[PBEsol] Co₂Cr₃SiC (Fd-3m): density = 7.41 g/cm³, energy above competing phases = 23 meV/atom, states at Fermi level = 0.90 per eV per atom
[r2SCAN+rVV10] Zn₃RhSb₃ (Pm): density = 7.51 g/cm³, energy above competing phases = 87 meV/atom, cohesive energy = 2.93 eV/atom, states at Fermi level = 0.25 per eV per atom
[r2SCAN] TiCaC (P4/nmm): density = 2.64 g/cm³, energy above competing phases = 34 meV/atom, cohesive energy = 5.41 eV/atom, states at Fermi level = 0.31 per eV per atom
[r2SCAN] MgInAlO4 (Pnma): density = 4.73 g/cm³, cohesive energy = 5.34 eV/atom
[PBEsol] Al₄CuMnTi₂ (P4/mmm): density = 4.65 g/cm³, energy above competing phases = 73 meV/atom, states at Fermi level = 0.73 per eV per atom
[r2SCAN+rVV10] InBiTe₂ (R-3m): density = 7.33 g/cm³, energy above competing phases = 46 meV/atom, cohesive energy = 2.84 eV/atom
[r2SCAN+U] GaFe₃O₆ (P2₁/c): density = 5.52 g/cm³, energy above competing phases = 9 meV/atom
[PBEsol] AuTa₅C₄ (P6₃/mmc): density = 15.42 g/cm³, energy above competing phases = 35 meV/atom, states at Fermi level = 0.51 per eV per atom
[r2SCAN] Ru₃MnCr₂Ba₃H₁₈ (Cc): density = 4.79 g/cm³, energy above competing phases = 22 meV/atom, cohesive energy = 3.20 eV/atom
[r2SCAN] MoGd₂O₅ (P4₂/m): density = 7.39 g/cm³, energy above competing phases = 71 meV/atom, cohesive energy = 6.60 eV/atom
[r2SCAN+U] LaCoInO5 (C2/c): density = 5.57 g/cm³, energy above competing phases = 150 meV/atom
[r2SCAN] BeSrRb₂H₆ (C2/m): density = 2.63 g/cm³, energy above competing phases = 76 meV/atom, cohesive energy = 2.49 eV/atom
[r2SCAN+U] VO2(M1) (P21/c): density = 4.65 g/cm³, energy above competing phases = 9 meV/atom; vs experimental value: density = 4.65 g/cm³
[r2SCAN+U] CoV2O5 (C2/c): density = 4.14 g/cm³, energy above competing phases = 37 meV/atom
[r2SCAN] SnGeC (C2/m): density = 4.99 g/cm³, energy above competing phases = 72 meV/atom, cohesive energy = 4.85 eV/atom, states at Fermi level = 0.03 per eV per atom
[r2SCAN+rVV10] RuBi₂O₇ (P4mm): density = 6.04 g/cm³, energy above competing phases = 219 meV/atom, cohesive energy = 4.07 eV/atom, states at Fermi level = 0.13 per eV per atom
[r2SCAN] FeMnSc (Cmcm): density = 5.56 g/cm³, energy above competing phases = 89 meV/atom, cohesive energy = 4.04 eV/atom, states at Fermi level = 0.87 per eV per atom
[r2SCAN] GeTaO₄ (Fmm2): density = 7.04 g/cm³, energy above competing phases = 20 meV/atom, cohesive energy = 6.33 eV/atom
[r2SCAN+rVV10] Tl4SnS4 (C2/m): density = 7.52 g/cm³, cohesive energy = 3.30 eV/atom; vs experimental value: Tl4SnS4 (monoclinic): density = 6.9 g/cm³
[r2SCAN] TaIn₂O₅ (Cmmm): density = 6.34 g/cm³, energy above competing phases = 124 meV/atom, cohesive energy = 5.61 eV/atom
[r2SCAN+rVV10] TaIrO₅ (Cmmm): density = 9.20 g/cm³, energy above competing phases = 92 meV/atom, cohesive energy = 6.21 eV/atom, states at Fermi level = 0.21 per eV per atom
[r2SCAN] PdCoFe₂ (Fm-3m): density = 8.97 g/cm³, energy above competing phases = 170 meV/atom, cohesive energy = 4.55 eV/atom, states at Fermi level = 1.28 per eV per atom
[r2SCAN] In₂HgGeAs₄ (Pmn2₁): density = 6.18 g/cm³, energy above competing phases = 38 meV/atom, cohesive energy = 2.76 eV/atom, states at Fermi level = 0.00 per eV per atom
[r2SCAN] MnPt (P4/mmm): density = 14.13 g/cm³, energy above competing phases = -146 meV/atom, cohesive energy = 5.21 eV/atom, states at Fermi level = 0.09 per eV per atom
[PBEsol] BiAu₃Pt₂La₃ (P-62m): density = 12.64 g/cm³, states at Fermi level = 0.44 per eV per atom
[r2SCAN] Ga₆Zn₂Rh₇Co₄Ge (P4/mmm): density = 10.04 g/cm³, energy above competing phases = 66 meV/atom, cohesive energy = 4.51 eV/atom, states at Fermi level = 0.40 per eV per atom
[r2SCAN] Ni₂CoGe₂ (P2₁/m): density = 8.68 g/cm³, energy above competing phases = 47 meV/atom, cohesive energy = 4.52 eV/atom, states at Fermi level = 0.43 per eV per atom
[r2SCAN+rVV10] IrPtBr₇ (P2₁/c): density = 6.46 g/cm³, energy above competing phases = 0 meV/atom, cohesive energy = 3.02 eV/atom
[r2SCAN+rVV10] SnBiF₅ (P2₁/c): density = 6.72 g/cm³
[r2SCAN] NbTa₂LaN₆ (I-4m2): density = 7.96 g/cm³, energy above competing phases = 142 meV/atom, cohesive energy = 6.71 eV/atom
[r2SCAN] AlVO4-type aluminium orthophosphate: density = 3.30 g/cm³, energy above competing phases = 39 meV/atom, cohesive energy = 5.88 eV/atom; vs experimental value: AlPO4 (trigonal, P3121): density = 2.56 g/cm³ (single crystal, 298 K)
[r2SCAN] Mn₂SiC (R-3m): density = 5.94 g/cm³, energy above competing phases = 152 meV/atom, cohesive energy = 4.80 eV/atom